At the HSE06 level, K2GeSi (P23) shows a calculated least direct gap of 1.51 eV and a calculated band gap with spin-orbit coupling of 1.51 eV.
According to r2SCAN+rVV10, AgZn<sub>3</sub>ScSe<sub>5</sub> (P3m1) has a volume of 22 Å³/atom.